Computed values

Formula & Space group & Case & Functional & Remark & Result \\
\hline
monoclinic hafnium oxide & - & vacancy–Sn complex (V$_\text{O}$–Sn$_\text{Hf}$), in its lowest form at each charge & HSE06 & not checked against measurements & defect relaxation volume for q = 0 0.1 Å³; slope of the defect formation energy versus biaxial strain in the (001) plane (tensile positive) for charge state 0 16 meV/%; strain derivative of the defect formation energy under uniaxial tension along [100], charge state 0 33 meV/% \\
PtSi (platinum silicide) & Pnma & substitutional O (O_Pt) in the off-centre configuration & PBEsol & the crystal distorts easily, so it may depend on the cell & Ω$_{rel}$ (supercell size: 192 sites) -2.6 Å³; minimum interatomic distance between the defect atom and Si 1.75 angstrom; off-center displacement of the O defect atom 1.20 angstrom; QTAIM charge of the O defect atom -1.73 e \\
3C-silicon carbide & F-43m & vacancy–vacancy complex (V$_\text{Si}$–V$_\text{C}$), in its lowest form at each charge & HSE06 & not checked against measurements & V$_{rel}$ (q = +1, E$_F$ = VBM) 0.3 Å³; Ω$_{rel}$ for q = +1 with E$_F$ at the conduction-band minimum -0.1 Å³; min. slope of formation energy vs. (001) biaxial tensile strain across orientational variants of the defect, q = +1, E$_F$ = VBM -23 meV/%; max. slope of formation energy vs. (001) biaxial tensile strain across orientational variants of the defect, q = +1, E$_F$ = VBM 2 meV/%; rate of change of the formation energy with uniaxial-stress tensile strain along [110], q = +1, Fermi energy at the valence band edge, lowest value over orientations -36 meV/%; max. dE_f/dε over orientations (uniaxial stress ∥ [110], tensile ε > 0, q = +1, E$_F$ = E$_{VBM}$) 38 meV/% \\
wurtzite GaN & P63mc & Pd on Ga's site, in its lowest form at each charge & HSE06 & not checked against measurements & V$_{rel}$ (q = +1, E$_F$ = VBM) 4.7 Å³; Ω$_{rel}$ for q = +1 with E$_F$ at the conduction-band minimum 10.8 Å³; dE_f/dε_∥ ((001) biaxial strain, tension positive, charge state +1, E$_F$ = E$_{VBM}$) -182 meV/%; slope of defect formation energy vs. tensile strain, uniaxial stress along [100], charge +1, Fermi level at the valence band edge -62 meV/% \\